DFT results

crystal  space group  case  functional  remark  result
HfSeTe  Cm, #8  Sb-for-Te substitution (site 4 of 5), sublattice concentration 1/10  HSE06+D3(BJ)  -  energy of substitution 1.7 eV
α-silver metavanadate(001)  -  d_slab = 5.3 Å  r2SCAN+D3(BJ)  -  computed VBM–CBM gap 2.2 eV
RuLaBa₂O₆  R-3, #148  Zn-for-Ru substitution, sublattice concentration 1/4  MACE-MPA-0 (machine-learned potential)  not the ground state  energy of substitution 2.6 eV
FeMnMo₂V₄  Pmm2, #25  -  HSE  -  K0 253 GPa
InPdPtZr  F-43m, #216  Sn-for-In substitution, sublattice concentration 1/8  r²SCAN  -  density of electronic states g(E) within roughly 0.4 eV on either side of the Fermi level 0.529 states/eV per atom
SbAsO3  -  neutral Sb vacancy in a sheet, 30-atom cell  HISS  doubtful  valence band maximum below the vacuum level 7.7 eV
GaIn₄P₂As₃  P1, #1  N-for-P substitution (next to 1 Ga and 3 In), sublattice concentration 1/6  HSE  doubtful: it includes the strain energy of another functional's geometry  energy of substitution 1.6 eV
Hf2Sn2S3Se5  P3m1  neutral Hf interstitial, 36-atom cell  rSCAN  -  computed largest Eg near the Fermi energy 0.523 eV; computed ε(lowest unoccupied) − ε(highest occupied) 0.000 eV
VHf₂N₃  P-3m1, #164  W-for-vanadium substitution, sublattice concentration 1/4  HSE12s  doubtful  density of electronic states g(E) within roughly 0.4 eV on either side of the Fermi level 0.281 states/eV per atom
Ta2W3Mo2  C2/m  -  GGA-PBEsol  -  E_f -0.1 eV atom⁻¹
Sb2SSeTe  -  neutral S vacancy (site 1 of 2) in a sheet, 20-atom cell  HSEsol  -  valence band maximum below the vacuum level 4.6 eV
MoMnP₂(11-20)  P6₃/mmc, #194  d_slab = 8.0 Å  MACE-MPA-0 (machine-learned potential)  -  specific surface energy 1.9 J m-2
SnPbS₂  C2/m, #12  neutral S-site vacancy (site 4 of 4), 48-atom simulation cell  r²SCAN  -  mean radial displacement of the defect's first coordination shell (positive outward) -0.200 Å; maximum host-atom displacement 0.570 Å
Sn₃Ga₂InAg₂  C222, #21  -  r²SCAN  -  E_f 0.2 eV atom⁻¹
Rh8Sn  I4/mmm  (100) surface, 8.1 Å film  r²SCAN  -  E_vac − EF 4.3 eV
LaPt4CuGa2  R-3m  (11-20) surface, 4.2 Å film  HSE  -  E_vac − EF 4.5 eV